First-principles data

crystal & symmetry & system & method & remark & result \\
\hline
reaction Cu(dmap)2* → Cu(CH3N(CH2)CH2CH(CH3)O)(dmap)* + H* on Al/Cu-terminated θ-CuAl2(101) & - & dmap: 1-dimethylamino-2-propoxide & harmonic transition-state theory on RPBE//rev-vdW-DF2 & a bond is so stretched that an adsorbate may be little more than its pieces; it probably has a faster way to split & log10 k$_{fwd}$ (s⁻¹) at 200 °C -12.0; log10 k$_{fwd}$ (s⁻¹) at 300 °C -7.8; log10 k$_{fwd}$ (s⁻¹) at 400 °C -4.8 \\
O vacancy with added NH near the interface of Al2SiO5 on GaN(0001) & - & 0.8 Å into the amorphous Al2SiO5 from interface 1, the Ga face, (0001), of GaN against Al2SiO5 & hybrid DFT (HSE06) & one site in one model & net spin magnetic moment in charge state 0 0.00 μB \\
α-cristobalite SiO2(101) with 4.9 single silanols per nm² & - & reaction O-Sn(NMe2)2(OH)* + H2O → O-Sn(NMe2)(OH)2* + HNMe2 (co-reactant's ligand exchange; following O-H* + Sn(NMe2)4 → O-Sn(NMe2)3* + HNMe2 and then O-Sn(NMe2)3* + H2O → O-Sn(NMe2)2(OH)* + HNMe2; the grafted Sn is bonded to one O of the surface), 1.63 nm² cell & r2SCAN+rVV10 & - & ZPE(TS) − ZPE(adsorbed reactants) -0.07 eV; vibrational zero-point contribution to the saddle-point energy relative to the reactants at infinite separation 0.07 eV; ZPE correction to E$_{ads}$ (before reaction) 0.14 eV; zero-point contribution to the reaction energy, with reactants and products each at infinite separation 0.09 eV \\
NH$_2$ on am-Ta$_2$O$_5$ with a surface OH concentration of 4.7×10¹⁴ cm⁻² & - & coverage 0.79 per nm², intact & rev-vdW-DF2//r2SCAN+rVV10 & not checked against measurements; one small patch, and a learned potential made the glass; the surface is metastable, as it has a lower form; at best metastable, as a reacted form is lower in r2SCAN+rVV10 & E$_{ads}$ (negative for stable adsorption) -0.95 eV \\
a-InGaZnO (In:Ga:Zn = 1:3:6) & - & O atom (bonded to 1 Ga and 3 Zn; 3.16 Å from the defect) at an O vacancy holding one H (charge +1; as H on metal; the missing O was bonded to 4 Zn; nearest metals Zn at 1.8 Å, Zn at 2.1 Å, Zn at 2.7 Å, Zn at 2.8 Å and Ga at 3.5 Å) & DFT (r2SCAN) & such values missed their lab check; a learned potential made the glass & ¹⁷O NMR quadrupolar coupling parameter C_Q 0.90 MHz; EFG asymmetry parameter η 0.66 \\
OH-terminated m-ZrO$_2$(-111) (4.5 bridging OH nm⁻²) & - & N atom (bonded to 2 C and Si) of intact adsorbed SiH(NMe2)3, coverage 0.75 per nm² & PBEsol ΔSCF on r2SCAN+rVV10 geometries & not checked against measurements; a bond of the surface opens & N 1s core-electron binding energy shift (ΔCEBE) from N attached to 2 C and one Si in gaseous (Me2N)3SiH 0.02 eV \\
gas-phase dissociative ionization e⁻ + SnH3(NMe2) → SnH3 + NMe2⁺ (rearranged) + 2 e⁻ & - & - & ωB97M-V//ωB97X-D3(BJ) & not checked against measurements & 0 K thermochemical threshold energy 8.27 eV \\
tetragonal lead titanate & P4mm, No. 99 & point defect Mn$_{Pb}$, with the pure elements as reservoirs & hybrid DFT (HSE06) & a hybrid suits this metal reservoir poorly; not checked against measurements & formation energy ΔE$_f$ with the Fermi level at the center of the bandgap -1.57 eV; equilibrium charge state for a mid-gap Fermi level 1 e; defect formation energy at the valence band maximum (q = +1) -3.13 eV; defect formation energy at the valence band maximum (q = 0) -1.54 eV; defect formation energy at the valence band maximum (q = -1) 1.37 eV \\
gaseous SbH(NEtMe)2⁻ & - & doublet, anion of: bis(ethylmethylamido)hydridoantimony & ωB97X-D3(BJ) & the ion is at best metastable & distance from central Sb to ligand H 1.719 Å; distance from central Sb to ligand N 2.210 Å; angle subtended at Sb by H and N 82 deg; bond angle ∠(N–Sb–N) 154 deg \\
gaseous W(tBu)Cl5 & - & name: (tert-butyl)pentachlorotungsten & G0W0@ωB97X-D3(BJ)//ωB97X-D3(BJ) & not checked against measurements & binding energy of occupied level 7 counted down from the HOMO, degenerate levels counted once 12.4 eV; binding energy of occupied level 8 counted down from the HOMO, degenerate levels counted once 12.6 eV; binding energy of occupied level 9 counted down from the HOMO, degenerate levels counted once 12.9 eV; binding energy of occupied level 10 counted down from the HOMO, degenerate levels counted once 13.4 eV; binding energy of occupied level 11 counted down from the HOMO, degenerate levels counted once 13.6 eV; binding energy of occupied level 12 counted down from the HOMO, degenerate levels counted once 13.8 eV \\
a 3-atom Rh cluster on bare hexagonal La2O3(0001) & - & lowest form found, unreacted with the surface & r2SCAN+rVV10 & this method missed its lab check & −E$_{form}$ per atom of the adsorbed cluster, relative to isolated adatoms (positive = stable) 0.88 eV; detachment energy of one atom to an isolated adatom 1.70 eV; formation energy per metal atom (reference: bulk metal) 2.50 eV; per-atom atomization energy of the supported cluster, to free atoms and the bare surface 3.29 eV \\
wurtzite zinc oxide & P6$_3$mc, No. 186 & point defect Ni$_{Zn}$, charge 0, spin 1, about Cs symmetry, nucleus: O with 4 Zn at 1.97 to 1.98 Å, 4.97 Å from the atom with the most spin, mean of 2 alike & PBEsol on HSE06 geometries & - & a$_{iso}$(¹⁷O) 4.16 MHz; ¹⁷O anisotropic hfi parameter (A∥ − a)/2 -0.70 MHz; C$_Q$(¹⁷O) -0.32 MHz; spin density integrated over the atom's Voronoi cell 0.005 electrons \\
wurtzite gallium nitride & - & N$_{i}$–P$_{N}$ pair, charge +1, C1 symmetry & DFT (r2SCAN) & - & ⟨d(P–N)⟩ over 2 N neighbors of the defect P 1.763 Å; ⟨d(N–Ga)⟩ over 3 Ga neighbors of the defect N 1.910 Å; total spin moment m$_{spin}$ 0 μB \\
atomic Ti incorporated interstitially in silicon-rich a-SiN:H ([H] = 13 at.%) & - & charge +3, mean over cells' lowest sites & DFT (r2SCAN) & this method missed its lab check; the glass is a bond-switching model; the guest binds to a flaw of the glass in some cells & nearest-neighbor distance of Ti 1.94 Å \\
niobium (Nb) & Im-3m, No. 229 & in tension along [111], other stresses relaxed & DFT (r2SCAN) & - & tensile stress (true) at 25% extension 23.0 GPa; tensile stress (true) at 27.5% extension 24.7 GPa \\
a-GaZnO (Ga:Zn = 1:1) & - & O atom (neighbours Ga at 1.83 Å (which has 4 O), Zn at 1.92 Å (4 O), Zn at 2.00 Å (3 O); 3.23 Å from the defect) at an O vacancy (charge 0; the missing O was bonded to 4 Zn; nearest metals Zn at 1.8 Å, Zn at 1.8 Å, Zn at 1.9 Å, Zn at 3.0 Å and Ga at 3.3 Å) & r2SCAN with half a core hole & such values missed their lab check; a learned potential made the glass & O K-edge NEXAFS onset shift referenced to the same atom without the defect -0.85 eV; O K-edge XANES centroid shift (same atom, with defect minus without) -0.14 eV \\
reaction MoH2Cp2* → MoHCp2* + H* on Mo(110) precovered with 6.8 O per nm² & - & 1.75 nm² cell & harmonic transition-state theory on r2SCAN+rVV10//rev-vdW-DF2 & the same calculation in rev-vdW-DF2 missed its lab check on clean surfaces' barriers; may be too fast, as any rise to the separated fragments isn't counted & log10 of the reactive sticking coefficient at 300 °C, neglecting site blocking by the layer 0.0 \\
single Co adatom on fcc Co(111) & - & - & r2SCAN+rVV10 & this method missed its lab check on barriers & surface migration energy by the hopping mechanism, easiest direction 0.046 eV \\
low-density amorphous InGaZnO$_4$ (4.75 g/cm³) & - & Zn atom (bonded to 4 O; 2.12 Å from the defect) at an O vacancy (charge +2; the missing O was bonded to 2 Ga and 2 Zn; nearest metals Ga at 1.7 Å, Zn at 2.1 Å, Ga at 2.5 Å, Zn at 2.7 Å and Ga at 3.1 Å) & LAK on r2SCAN geometries & such values missed their lab check; a learned potential made the glass; includes a lasting rearrangement of the glass & nuclear quadrupole coupling constant C_Q of ⁶⁷Zn -10.1 MHz \\
the reaction N2H4* → NH2NH* + H* on Rh(111) precovered with 11.9 F per nm² & - & 1.01 nm² cell & harmonic transition-state theory on RPBE//rev-vdW-DF2 & a lower path, on which other bonds change too, may exist; any barrier to entering the layer is left out & log10 of the reactive sticking coefficient at 300 °C, neglecting site blocking by the layer -9.0 \\
5-layer stack of H-MoTe2 in AbA BcB CaC BcB AbA stacking & - & sites lettered from the bottom, anions in capitals & rev-vdW-DF2 with spin-orbit coupling & not checked against measurements & E$_C$ − E$_{vac}$,top at 0.63 of the Γ→K path -4.078 eV; fraction of the CBM state localized on layer 1 from the bottom 14 %; fraction of the CBM state localized on layer 2 from the bottom 24 %; fraction of the CBM state localized on layer 3 from the bottom 22 %; fraction of the CBM state localized on layer 4 from the bottom 24 %; fraction of the CBM state localized on layer 5 from the bottom 14 % \\
am-In$_2$O$_3$ & - & hydroxyl's O at an O vacancy holding two H (charge +2) & LAK ΔSCF on r2SCAN geometries & a learned potential made the glass & O 1s binding energy shift scatter (1σ, 7 sites) 0.45 eV \\
the aqueous cleavage of the Si-C bond of SiF3-CH2Si(OH)3 (a cluster model of SiC or SiCO) by water & - & 3 further explicit waters, in pure water, associative path & LC-ωPBE-D3(BJ)/SMD//B3LYP-D4 & this method missed its lab check; the change with temperature is unreliable & common logarithm of the transition-state theory (TST) rate per bond per second in pure water at 80 °C -11.4; common logarithm of the transition-state theory (TST) rate per bond per second in pure water at 160 °C -8.5 \\
a-InGaZnO (In:Ga:Zn = 2:1:3) & - & O atom (bonded to 2 In and 1 Zn; to 3 In and 1 Zn without the defect; 1.62 Å from the defect) at interstitial H (charge -1; as a hydroxyl; nearest metals Zn at 2.6 Å, Zn at 2.6 Å, In at 2.6 Å, In at 2.8 Å and In at 2.8 Å) & LAK on r2SCAN geometries & such values missed their lab check; a learned potential made the glass; it may ionize in a larger cell; metals trap two of the electrons, and in HSE06 such forms are almost never as stable as charge +1; includes a lasting rearrangement of the glass & ¹⁷O NMR quadrupolar coupling parameter C_Q 3.25 MHz \\